PtSSe₃V in P3m1, No. 156 was studied in LDA (remark: doubtful: it includes the strain energy of another functional's geometry), where its E_f equals -0.54 eV atom⁻¹.